Relaxed structures from a DFT study of interstitial C near the interface of Al2O3 on 4H-SiC(0001)

They can include metastable forms and reference structures, such as a clean host or a free molecule. Learned potentials proposed many of the starting structures, and made any amorphous part.

A periodic cell (Al50C76H4O81Si75, charge +1, net moment 1 μB), relaxed in r2SCAN:
286
Lattice="11.0974 0 0 -0.4268 11.0892 0 0.2194 0.2714 24.2736" pbc="T T T"
C 8.165 0.781 0.12
C 10.314 3.064 0.215
C 7.303 3.732 0.207
C 4.267 4.424 0.172
C 6.475 6.641 0.218
C 0.426 8.189 0.209
C 5.575 9.614 0.177
C 0.044 0.073 0.293
C 5.162 1.502 0.312
C 3.419 7.498 0.272
C 8.666 8.895 0.254
C 2.575 10.46 0.284
C 2.197 2.321 0.383
C 1.281 5.219 0.374
C 9.448 5.963 0.421
Si 6.472 0.251 0.802
Si 8.595 2.506 0.786
Si 5.596 3.256 0.836
Si 4.729 6.176 0.76
Si 6.88 8.386 0.787
Si 0.444 1.824 0.884
Si 7.72 5.434 0.898
Si 1.694 6.999 0.864
Si 3.912 9.192 0.897
Si 0.861 9.881 0.883
Si 8.987 10.666 0.851
Si 3.479 1.057 0.98
Si 2.625 4.04 1.004
Si 10.693 4.724 1.046
Si 9.902 7.682 0.986
C 6.459 0.285 2.724
C 8.591 2.51 2.722
C 5.593 3.258 2.745
C 4.727 6.214 2.703
C 6.897 8.426 2.711
C 3.463 1.047 2.825
C 0.48 1.791 2.779
C 2.61 4.014 2.849
C 7.723 5.459 2.786
C 1.742 6.955 2.773
C 9.872 7.694 2.841
C 3.881 9.192 2.774
C 0.904 9.913 2.775
C 9.012 10.654 2.752
C 10.709 4.729 2.879
Si 1.747 0.547 3.414
Si 9.858 1.29 3.391
Si 6.883 2.018 3.36
Si 3.906 2.778 3.431
Si 8.987 4.223 3.428
Si 6.009 4.985 3.383
Si 3.04 5.749 3.413
Si 8.151 7.192 3.403
Si 5.177 7.936 3.354
Si 2.177 8.68 3.406
Si 10.289 9.43 3.415
Si 7.306 10.15 3.374
Si 4.335 10.899 3.409
Si 0.901 3.5 3.457
Si 0.052 6.466 3.456
C 1.755 0.549 5.305
C 9.863 1.293 5.296
C 6.876 2.024 5.272
C 3.899 2.771 5.316
C 0.907 3.502 5.334
C 9.001 4.237 5.318
C 6.015 4.99 5.287
C 3.042 5.736 5.31
C 0.053 6.464 5.335
C 8.153 7.203 5.3
C 5.172 7.942 5.272
C 2.181 8.681 5.301
C 10.292 9.432 5.306
C 7.303 10.154 5.281
C 4.321 10.9 5.299
Si 6.454 0.301 5.908
Si 3.465 1.043 5.924
Si 0.476 1.776 5.934
Si 8.574 2.514 5.923
Si 5.609 3.264 5.918
Si 2.618 4.005 5.935
Si 10.716 4.734 5.94
Si 7.724 5.479 5.92
Si 4.749 6.224 5.924
Si 1.762 6.959 5.939
Si 9.862 7.704 5.924
Si 6.874 8.433 5.916
Si 3.891 9.173 5.915
Si 0.904 9.914 5.928
Si 9.006 10.657 5.918
C 6.445 0.302 7.799
C 3.465 1.049 7.812
C 0.481 1.775 7.82
C 8.57 2.516 7.817
C 5.615 3.272 7.812
C 2.62 4.002 7.823
C 10.721 4.733 7.824
C 7.738 5.487 7.81
C 4.754 6.226 7.825
C 1.763 6.952 7.825
C 9.867 7.707 7.808
C 6.872 8.436 7.818
C 3.883 9.176 7.815
C 0.907 9.909 7.816
C 9.003 10.66 7.813
Si 8.138 0.791 8.445
Si 5.176 1.545 8.428
Si 2.191 2.279 8.449
Si 10.283 2.998 8.43
Si 4.33 4.497 8.443
Si 9.446 5.984 8.436
Si 0.481 8.181 8.443
Si 8.583 8.933 8.438
Si 5.587 9.671 8.435
Si 10.72 11.135 8.438
Si 7.318 3.778 8.455
Si 1.336 5.226 8.451
Si 6.466 6.706 8.459
Si 3.466 7.451 8.455
Si 2.607 10.421 8.45
C 5.176 1.565 10.308
C 10.268 2.983 10.309
C 4.333 4.494 10.341
C 9.472 5.998 10.311
C 0.493 8.173 10.336
C 8.585 8.937 10.342
C 5.562 9.673 10.338
C 10.717 11.124 10.329
C 8.111 0.784 10.356
C 2.192 2.289 10.37
C 7.333 3.807 10.381
C 1.339 5.212 10.354
C 6.483 6.697 10.38
C 3.458 7.445 10.36
C 2.603 10.44 10.361
Si 0.467 1.769 10.91
Si 8.557 2.509 10.908
Si 5.631 3.281 10.923
Si 10.711 4.716 10.916
Si 9.884 7.709 10.95
Si 6.854 8.445 10.913
Si 0.899 9.895 10.949
Si 8.993 10.665 10.929
Si 6.388 0.3 10.984
Si 3.485 1.084 10.97
Si 2.627 4.013 10.953
Si 7.823 5.538 11.043
Si 4.757 6.222 10.967
Si 1.751 6.924 10.968
Si 3.855 9.169 10.955
H 0.461 1.728 12.392
O 10.63 4.624 12.497
H 4.712 6.158 12.458
O 6.137 0.268 12.611
O 8.445 2.468 12.584
O 5.641 3.231 12.6
O 2.776 4.041 12.638
O 1.819 6.883 12.635
O 9.849 7.843 12.607
O 3.669 9.279 12.611
O 0.854 9.71 12.598
O 9.046 10.718 12.575
O 3.636 1.198 12.657
O 8.097 5.677 12.691
C 6.245 8.343 12.681
Al 4.179 10.852 13.481
Al 4.043 2.966 13.561
Al 9.372 4.181 13.642
Al 2.025 8.513 13.675
Al 10.203 9.468 13.668
Al 9.56 1.107 13.76
Al 6.917 2.438 13.799
O 6.214 8.515 13.838
Al 2.513 5.453 13.936
Al 8.816 6.967 13.912
O 10.297 2.704 14.203
O 10.45 11.158 14.424
O 7.948 1.065 14.61
O 7.788 3.838 14.637
O 8.88 8.691 14.641
O 2.716 10.175 14.617
O 5.187 2.076 14.665
O 3.914 4.44 14.739
O 9.874 5.672 14.737
O 2.86 7.111 14.732
O 0.509 8.842 14.789
O 2.014 1.675 14.912
Al 1.066 11.048 14.907
O 1.227 4.575 14.991
Al 0.712 2.819 15.091
O 5.075 10.632 15.198
O 7.6 6.749 15.303
Al 6.679 11.226 15.798
Al 7.635 5.095 15.869
Al 0.087 5.574 15.965
Al 3.799 9.657 16.11
Al 4.744 1.353 16.216
Al 8.113 8.355 16.224
Al 4.374 4.39 16.434
Al 2.829 7.194 16.493
O 0.961 6.933 16.629
Al 0.354 8.649 16.622
O 0.545 10.684 16.646
O 10.945 2.404 16.65
O 6.197 4.376 16.804
O 4.526 8.036 16.826
O 7.364 10 16.849
O 6.393 1.387 16.922
O 2.301 8.911 16.873
O 4.048 2.766 17.123
O 8.979 5.109 17.137
O 3.427 11.161 17.07
O 9.674 8.413 17.183
O 3.235 5.556 17.27
Al 0.196 0.959 17.587
O 0.328 4.74 17.624
O 7.279 7.424 17.715
Al 6.805 2.901 17.781
Al 10.043 3.584 17.754
Al 1.885 10.459 17.894
O 8.509 2.704 18.114
Al 5.623 7.798 18.218
Al 8.71 6.501 18.291
O 1.804 1.112 18.404
Al 1.862 5.179 18.417
O 9.588 11.244 18.524
Al 3.267 2.1 18.561
O 0.568 9.084 18.627
Al 7.147 10.326 18.668
O 5.55 9.512 18.867
Al 9.894 9.057 19.013
O 10.629 2.618 19.227
O 2.372 3.559 19.18
Al 9.127 1.49 19.412
O 6.123 3.474 19.389
O 9.85 7.224 19.421
O 2.681 10.019 19.378
O 7.372 0.829 19.521
O 4.592 1.201 19.484
O 5.367 6.472 19.516
O 8.171 9.274 19.601
O 8.171 5.472 19.661
O 1.686 6.446 19.68
Al 4.307 10.48 19.674
Al 1.779 8.418 19.837
Al 6.501 5.141 19.931
Al 1.016 2.829 20.103
Al 5.86 2.077 20.503
O 3.389 8.136 20.592
Al 9.437 6.26 20.901
O 10.189 9.708 20.924
O 1.502 1.363 21.044
Al 4.426 6.895 21.066
O 9.606 1.175 21.203
O 0.685 4.177 21.176
Al 1.504 5.813 21.428
Al 8.507 9.172 21.403
O 4.514 10.333 21.436
Al 11.138 0.263 21.49
O 1.356 9.068 21.523
O 4.395 2.56 21.619
O 3.418 5.473 21.596
O 11.016 6.827 21.737
O 8.28 7.373 21.676
O 7.184 2.333 21.795
O 6.479 5.156 21.76
O 5.733 7.881 21.854
O 9.251 4.672 21.991
Al 3.02 9.333 22.034
O 7.269 10.357 21.959
Al 2.956 1.436 22.137
Al 8.25 0.939 22.383
Al 7.659 3.952 22.516
Al -0.006 8.497 22.541
Al 5.751 9.599 22.486
Al 3.906 4.068 22.625
Al 6.891 6.785 22.565
Al 10.847 4.191 22.725
O 2.743 10.955 23.031
O 0.376 0.338 23.141
O 3.517 8.037 23.116
O 9.359 9.121 23.107
O 2.577 2.817 23.18
O 1.233 5.246 23.216
H 5.355 1.762 23.492
H 9.72 6.281 23.607

A periodic cell (Al50C76H4O81Si75, charge -1, net moment 1 μB), relaxed in r2SCAN:
286
Lattice="11.0974 0 0 -0.4268 11.0892 0 0.2194 0.2714 24.2736" pbc="T T T"
C 8.156 0.793 0.119
C 10.308 3.074 0.208
C 7.297 3.75 0.212
C 4.263 4.438 0.172
C 6.463 6.659 0.217
C 0.413 8.203 0.208
C 8.655 8.912 0.237
C 5.558 9.627 0.179
C 0.037 0.083 0.293
C 5.155 1.517 0.316
C 3.401 7.514 0.29
C 2.568 10.475 0.289
C 2.196 2.332 0.367
C 1.271 5.231 0.363
C 9.437 5.98 0.422
Si 6.464 0.264 0.797
Si 8.586 2.517 0.78
Si 5.59 3.272 0.835
Si 4.716 6.19 0.758
Si 6.87 8.403 0.779
Si 8.976 10.678 0.844
Si 0.44 1.835 0.873
Si 7.708 5.452 0.895
Si 1.676 7.012 0.865
Si 3.899 9.207 0.904
Si 0.851 9.893 0.882
Si 3.471 1.071 0.98
Si 2.617 4.053 0.989
Si 10.682 4.737 1.035
Si 9.887 7.702 0.979
C 6.447 0.299 2.721
C 8.58 2.524 2.718
C 5.581 3.273 2.744
C 4.713 6.229 2.702
C 6.883 8.442 2.707
C 9.001 10.667 2.748
C 3.451 1.062 2.824
C 0.47 1.804 2.771
C 2.595 4.027 2.839
C 7.71 5.476 2.784
C 1.724 6.967 2.774
C 9.856 7.709 2.837
C 3.867 9.207 2.779
C 0.892 9.925 2.775
C 10.695 4.742 2.871
Si 1.734 0.559 3.413
Si 9.847 1.303 3.385
Si 6.871 2.033 3.355
Si 3.891 2.793 3.428
Si 8.974 4.238 3.423
Si 5.996 5.001 3.381
Si 3.024 5.762 3.41
Si 8.136 7.208 3.401
Si 5.163 7.952 3.354
Si 2.162 8.692 3.408
Si 10.276 9.443 3.413
Si 7.294 10.165 3.37
Si 4.322 10.914 3.409
Si 0.888 3.514 3.452
Si 0.034 6.479 3.454
C 1.737 0.56 5.302
C 9.849 1.306 5.287
C 6.862 2.041 5.264
C 3.88 2.786 5.311
C 0.89 3.516 5.33
C 8.985 4.254 5.312
C 5.999 5.006 5.281
C 3.022 5.751 5.305
C 0.032 6.478 5.331
C 8.135 7.218 5.296
C 5.154 7.957 5.268
C 2.163 8.693 5.3
C 10.277 9.443 5.303
C 7.289 10.169 5.273
C 4.304 10.915 5.295
Si 6.439 0.318 5.902
Si 3.447 1.056 5.923
Si 0.459 1.789 5.934
Si 8.56 2.53 5.917
Si 5.591 3.281 5.912
Si 2.6 4.021 5.936
Si 10.698 4.749 5.943
Si 7.706 5.495 5.922
Si 4.731 6.239 5.922
Si 1.739 6.971 5.943
Si 9.843 7.716 5.928
Si 6.856 8.45 5.914
Si 3.872 9.188 5.916
Si 0.887 9.924 5.932
Si 8.991 10.67 5.916
C 6.429 0.322 7.782
C 3.442 1.061 7.802
C 0.463 1.788 7.815
C 8.557 2.533 7.803
C 5.593 3.288 7.795
C 2.6 4.02 7.818
C 10.7 4.749 7.825
C 7.716 5.503 7.808
C 4.732 6.24 7.812
C 1.734 6.965 7.825
C 9.842 7.719 7.806
C 6.849 8.455 7.804
C 3.86 9.193 7.808
C 0.888 9.917 7.817
C 8.989 10.67 7.803
Si 8.127 0.806 8.429
Si 5.153 1.564 8.415
Si 2.174 2.296 8.449
Si 10.268 3.014 8.434
Si 7.295 3.785 8.447
Si 4.312 4.512 8.446
Si 9.422 5.999 8.448
Si 3.441 7.463 8.446
Si 8.555 8.944 8.445
Si 5.567 9.692 8.429
Si 10.706 11.145 8.44
Si 1.314 5.238 8.465
Si 6.439 6.73 8.46
Si 0.449 8.191 8.46
Si 2.583 10.438 8.463
C 8.111 0.799 10.323
C 5.151 1.586 10.276
C 2.18 2.308 10.344
C 10.259 2.999 10.309
C 4.318 4.508 10.34
C 9.436 6.009 10.323
C 3.428 7.458 10.333
C 8.542 8.947 10.333
C 5.533 9.711 10.312
C 10.71 11.128 10.325
C 7.31 3.8 10.354
C 1.314 5.222 10.367
C 6.447 6.73 10.36
C 0.446 8.175 10.356
C 2.572 10.458 10.376
Si 6.381 0.348 10.92
Si 0.469 1.779 10.897
Si 8.551 2.517 10.905
Si 5.614 3.283 10.941
Si 10.68 4.733 10.947
Si 3.833 9.185 10.913
Si 8.984 10.665 10.909
Si 3.472 1.117 11.01
Si 2.615 4.021 10.973
Si 7.762 5.527 11.01
Si 4.734 6.241 10.953
Si 1.727 6.936 10.979
Si 9.823 7.726 10.986
Si 6.794 8.49 10.982
Si 0.881 9.887 10.986
H 0.501 1.726 12.368
H 4.701 6.228 12.443
O 10.569 4.657 12.529
O 9.08 10.699 12.545
O 6.2 0.421 12.555
O 3.602 1.312 12.633
O 8.479 2.444 12.565
O 5.66 3.203 12.596
O 2.789 4.048 12.639
O 7.968 5.617 12.645
O 1.797 6.887 12.631
O 3.763 9.195 12.555
O 0.839 9.629 12.625
O 9.694 7.859 12.669
C 6.779 8.361 12.814
Al 8.148 7.196 13.55
Al 4.727 10.369 13.469
Al 4.105 2.838 13.595
Al 9.406 4.005 13.678
O 6.2 9.243 13.716
Al 10.171 9.411 13.726
Al 9.638 1.006 13.753
Al 6.944 2.282 13.819
Al 1.911 8.398 13.756
Al 2.594 5.35 13.975
O 10.403 2.561 14.121
O 10.57 11.084 14.381
O 8.012 0.843 14.535
O 7.825 3.686 14.625
O 2.647 9.94 14.65
O 5.337 2.057 14.731
O 3.986 4.361 14.732
O 2.852 7.013 14.748
O 8.594 9.14 14.722
O 0.35 8.577 14.804
O 2.078 1.676 14.916
Al 1.184 11.071 14.885
O 1.303 4.512 14.99
Al 7.083 10.291 15.002
Al 0.751 2.78 15.084
O 9.827 5.122 15.063
O 5.095 10.607 15.248
O 7.828 6.756 15.27
Al 8.026 5.028 15.796
Al 0.172 5.438 16.022
Al 3.784 9.599 16.111
Al 5.073 1.149 16.243
Al 8.179 8.279 16.295
Al 4.541 4.281 16.404
Al 2.884 7.105 16.512
O 10.953 2.366 16.629
Al 0.391 8.552 16.642
O 0.607 10.644 16.604
O 1.01 6.826 16.69
O 7.259 9.82 16.749
O 6.352 4.336 16.775
O 4.558 7.989 16.791
O 2.312 8.815 16.929
O 4.199 2.67 17.093
O 3.466 11.095 17.073
O 9.723 8.405 17.162
O 6.489 1.234 17.27
O 9.022 5.075 17.349
O 3.336 5.472 17.262
Al 0.248 0.925 17.547
O 0.431 4.626 17.658
O 7.302 7.342 17.716
Al 6.868 2.877 17.782
Al 10.097 3.543 17.799
Al 1.916 10.423 17.876
O 8.571 2.678 18.187
Al 5.67 7.831 18.184
O 1.848 1.087 18.373
Al 1.96 5.119 18.408
Al 8.687 6.462 18.387
Al 6.985 10.537 18.424
Al 3.346 2.049 18.483
O 9.639 11.222 18.497
O 0.539 9.087 18.629
O 5.503 9.541 18.825
Al 9.828 9.169 18.947
O 10.702 2.556 19.244
O 2.467 3.507 19.183
Al 9.17 1.46 19.438
O 6.155 3.486 19.402
O 2.667 9.981 19.388
O 4.585 1.181 19.534
O 5.371 6.504 19.518
O 9.775 7.317 19.46
O 8.075 9.437 19.474
O 7.378 0.873 19.667
O 1.692 6.398 19.66
Al 4.281 10.48 19.667
O 8.158 5.497 19.782
Al 1.722 8.424 19.841
Al 6.482 5.142 19.94
Al 1.096 2.794 20.086
Al 5.96 2.039 20.455
O 3.283 8.089 20.664
Al 9.423 6.324 20.937
O 10.129 9.731 20.888
Al 4.409 6.895 21.039
O 1.552 1.334 21.051
O 9.645 1.173 21.227
O 0.719 4.145 21.17
Al 8.433 9.229 21.276
Al 1.519 5.797 21.402
O 4.473 10.301 21.433
Al 11.176 0.242 21.487
O 1.297 9.167 21.527
O 4.46 2.555 21.64
O 3.433 5.459 21.594
O 11.032 6.857 21.723
O 8.236 7.441 21.671
O 7.22 2.369 21.829
O 6.454 5.175 21.787
O 5.682 7.891 21.866
O 9.266 4.717 22.027
Al 2.977 9.335 22.044
O 7.239 10.373 21.975
Al 3.025 1.439 22.111
Al 8.258 0.952 22.368
Al 7.665 3.984 22.518
Al -0.045 8.527 22.534
Al 5.723 9.612 22.485
Al 3.951 4.059 22.609
Al 6.864 6.814 22.559
Al 10.861 4.177 22.704
O 2.755 10.968 23.047
O 0.378 0.334 23.146
O 3.471 8.059 23.146
O 9.343 9.148 23.092
O 2.604 2.814 23.168
O 1.222 5.255 23.206
H 5.352 1.784 23.496
H 9.71 6.29 23.608

A periodic cell (Al50C76H4O81Si75), relaxed in r2SCAN:
286
Lattice="11.0974 0 0 -0.4268 11.0892 0 0.2194 0.2714 24.2736" pbc="T T T"
C 8.162 0.784 0.121
C 10.311 3.063 0.211
C 7.301 3.739 0.214
C 4.267 4.428 0.174
C 6.468 6.649 0.221
C 0.42 8.194 0.209
C 8.662 8.902 0.238
C 5.565 9.619 0.179
C 0.041 0.073 0.295
C 5.159 1.506 0.318
C 3.406 7.503 0.29
C 2.573 10.464 0.295
C 2.201 2.322 0.37
C 1.274 5.22 0.363
C 9.441 5.969 0.424
Si 6.469 0.254 0.798
Si 8.59 2.508 0.784
Si 5.593 3.261 0.838
Si 4.721 6.18 0.76
Si 6.875 8.393 0.78
Si 8.981 10.668 0.847
Si 0.444 1.826 0.874
Si 7.712 5.44 0.899
Si 1.682 7.001 0.865
Si 3.905 9.196 0.905
Si 0.856 9.883 0.886
Si 3.475 1.061 0.984
Si 2.622 4.043 0.992
Si 10.686 4.726 1.038
Si 9.893 7.69 0.979
C 6.45 0.288 2.725
C 8.582 2.512 2.723
C 5.584 3.261 2.749
C 4.716 6.216 2.706
C 6.887 8.43 2.71
C 3.454 1.05 2.829
C 0.473 1.792 2.775
C 2.598 4.015 2.843
C 7.712 5.463 2.789
C 1.727 6.954 2.776
C 9.859 7.697 2.839
C 3.871 9.194 2.781
C 0.894 9.913 2.779
C 9.002 10.655 2.752
C 10.698 4.73 2.875
Si 1.736 0.547 3.415
Si 9.849 1.292 3.388
Si 6.873 2.02 3.359
Si 3.893 2.781 3.431
Si 8.977 4.226 3.426
Si 5.998 4.988 3.384
Si 3.026 5.749 3.412
Si 8.139 7.196 3.403
Si 5.166 7.938 3.355
Si 2.166 8.679 3.408
Si 10.278 9.43 3.415
Si 7.296 10.153 3.373
Si 4.325 10.902 3.41
Si 0.89 3.501 3.454
Si 0.038 6.467 3.456
C 1.738 0.547 5.306
C 9.85 1.292 5.295
C 6.862 2.026 5.271
C 3.88 2.772 5.317
C 0.891 3.502 5.335
C 8.987 4.239 5.318
C 5.999 4.991 5.288
C 3.023 5.735 5.311
C 0.035 6.464 5.336
C 8.136 7.204 5.301
C 5.156 7.942 5.272
C 2.165 8.678 5.304
C 10.276 9.43 5.306
C 7.289 10.155 5.28
C 4.306 10.901 5.3
Si 6.439 0.303 5.906
Si 3.447 1.042 5.923
Si 0.46 1.775 5.936
Si 8.56 2.515 5.922
Si 5.591 3.266 5.916
Si 2.6 4.005 5.939
Si 10.7 4.735 5.945
Si 7.707 5.479 5.923
Si 4.73 6.224 5.924
Si 1.742 6.957 5.945
Si 9.844 7.702 5.927
Si 6.857 8.436 5.916
Si 3.875 9.173 5.916
Si 0.887 9.909 5.93
Si 8.991 10.656 5.917
C 6.427 0.306 7.793
C 3.442 1.044 7.808
C 0.463 1.773 7.822
C 8.554 2.516 7.814
C 5.59 3.272 7.806
C 2.599 4.002 7.829
C 10.7 4.734 7.831
C 7.715 5.484 7.814
C 4.728 6.225 7.821
C 1.738 6.948 7.833
C 9.842 7.703 7.811
C 6.848 8.44 7.816
C 3.863 9.176 7.813
C 0.886 9.9 7.818
C 8.987 10.655 7.811
Si 8.123 0.79 8.438
Si 5.151 1.547 8.422
Si 10.266 2.999 8.437
Si 4.308 4.496 8.45
Si 9.422 5.982 8.448
Si 8.559 8.929 8.438
Si 5.563 9.681 8.437
Si 10.705 11.13 8.438
Si 2.174 2.276 8.454
Si 7.29 3.768 8.454
Si 1.314 5.221 8.468
Si 6.438 6.707 8.453
Si 3.443 7.452 8.456
Si 0.452 8.173 8.456
Si 2.584 10.415 8.452
C 8.104 0.78 10.34
C 5.144 1.565 10.29
C 10.255 2.982 10.315
C 9.435 5.993 10.328
C 8.554 8.93 10.341
C 5.536 9.695 10.337
C 10.707 11.112 10.324
C 2.18 2.283 10.37
C 7.297 3.782 10.37
C 4.308 4.494 10.351
C 1.313 5.203 10.377
C 6.445 6.7 10.362
C 3.432 7.451 10.356
C 0.452 8.155 10.354
C 2.573 10.428 10.36
Si 0.457 1.76 10.907
Si 8.544 2.501 10.908
Si 10.677 4.714 10.95
Si 6.807 8.456 10.9
Si 8.986 10.658 10.915
Si 6.377 0.334 10.968
Si 3.465 1.068 10.973
Si 5.594 3.268 10.955
Si 2.608 4.003 10.98
Si 7.767 5.504 11.015
Si 4.729 6.223 10.954
Si 1.73 6.918 10.983
Si 9.839 7.704 10.985
Si 3.837 9.18 10.953
Si 0.879 9.871 10.967
H 0.477 1.71 12.38
O 10.554 4.646 12.53
H 4.728 6.234 12.451
O 6.158 0.449 12.598
O 8.456 2.436 12.569
O 5.589 3.19 12.614
O 1.811 6.872 12.642
O 3.746 9.276 12.597
O 0.843 9.631 12.605
O 9.076 10.689 12.552
O 3.618 1.14 12.651
O 2.771 4.018 12.657
O 7.98 5.599 12.659
O 9.733 7.854 12.673
C 6.937 8.376 12.798
O 6.37 9.223 13.527
Al 4.22 10.832 13.476
Al 4.013 2.881 13.641
Al 8.277 7.142 13.595
Al 9.352 4.02 13.664
Al 1.937 8.462 13.722
Al 10.187 9.451 13.732
Al 9.61 1.03 13.756
Al 6.895 2.238 13.794
Al 2.566 5.416 13.964
O 10.361 2.592 14.134
O 10.57 11.134 14.366
O 7.983 0.836 14.522
O 7.771 3.676 14.625
O 2.663 10.135 14.597
O 5.219 1.965 14.679
O 3.963 4.406 14.747
O 2.872 7.089 14.734
O 8.614 9.14 14.725
O 2.091 1.786 14.821
O 0.391 8.649 14.797
Al 1.157 11.176 14.909
O 1.267 4.585 14.975
O 9.777 5.192 15.015
Al 7.004 10.303 14.988
Al 0.727 2.849 15.059
O 5.104 10.536 15.134
O 7.78 6.774 15.276
Al 7.972 5.039 15.791
Al 0.122 5.49 16.019
Al 3.829 9.617 16.076
Al 5.052 1.217 16.281
Al 8.175 8.304 16.3
Al 4.515 4.342 16.426
Al 2.872 7.147 16.501
O 10.979 2.403 16.615
Al 0.397 8.594 16.635
O 0.62 10.739 16.61
O 1.001 6.867 16.669
O 7.235 9.833 16.741
O 6.334 4.392 16.78
O 4.553 8.003 16.806
O 2.314 8.877 16.84
O 3.515 11.108 17.044
O 4.169 2.717 17.09
O 6.508 1.353 17.184
O 9.728 8.427 17.153
O 9.021 5.085 17.317
O 3.316 5.516 17.264
Al 0.261 1.003 17.623
O 0.416 4.672 17.66
O 7.307 7.357 17.722
Al 6.895 2.937 17.783
Al 10.111 3.56 17.793
Al 1.948 10.461 17.847
O 8.591 2.722 18.235
Al 5.666 7.818 18.197
O 1.903 1.111 18.387
Al 1.949 5.151 18.416
Al 8.688 6.462 18.383
Al 3.369 2.102 18.518
Al 7.043 10.459 18.47
O 9.636 11.21 18.49
O 0.564 9.094 18.6
O 5.529 9.523 18.847
Al 9.858 9.156 18.951
O 10.772 2.487 19.177
O 2.47 3.544 19.195
O 2.7 9.971 19.343
Al 9.17 1.445 19.431
O 6.157 3.495 19.4
O 9.802 7.299 19.447
O 4.612 1.185 19.514
O 5.371 6.499 19.526
O 8.108 9.393 19.492
O 7.39 0.845 19.621
O 1.696 6.422 19.667
Al 4.303 10.479 19.668
O 8.163 5.494 19.772
Al 1.744 8.437 19.834
Al 6.487 5.147 19.953
Al 1.114 2.798 20.097
Al 5.97 2.039 20.449
O 3.306 8.104 20.659
Al 9.435 6.316 20.933
O 10.148 9.732 20.884
O 1.565 1.336 21.057
Al 4.412 6.899 21.055
O 9.656 1.184 21.215
O 0.698 4.149 21.157
Al 8.459 9.216 21.3
Al 1.517 5.801 21.408
O 4.482 10.313 21.436
Al 11.187 0.245 21.486
O 1.313 9.17 21.517
O 4.463 2.552 21.631
O 3.431 5.459 21.596
O -0.059 6.857 21.727
O 8.249 7.428 21.671
O 7.232 2.358 21.812
O 6.46 5.171 21.791
O 5.696 7.893 21.87
O 9.267 4.711 22.024
O 7.256 10.373 21.965
Al 3.038 1.432 22.122
Al 2.99 9.332 22.05
Al 8.274 0.95 22.372
Al 7.669 3.975 22.519
Al -0.027 8.526 22.536
Al 5.738 9.616 22.482
Al 3.953 4.057 22.61
Al 6.874 6.81 22.564
Al 10.859 4.171 22.708
O 0.37 0.323 23.147
O 3.474 8.041 23.142
O 9.353 9.141 23.09
O 2.759 10.959 23.054
O 2.611 2.807 23.171
O 1.224 5.242 23.204
H 5.356 1.774 23.498
H 9.712 6.28 23.61
